HISS + one-dimensional multiphonon theory with HSE06 coupling run on beta-Si3N4 (P6_3/m), (Vac_N + Vac_Si) complex, 3-coordinate N site, mean N–Si bond length 1.74 Å, spin-only moments 1 μB (charge 0) and 0 μB (charge -1), charge 0 in a higher-lying local minimum (remark: near or past the s-wave limit, so it only shows fast capture; such values missed their lab check badly, and real capture can be far faster) finished: direct MPE hole capture cross section at 300 K (initial charge -1) = 5.6e-14 cm²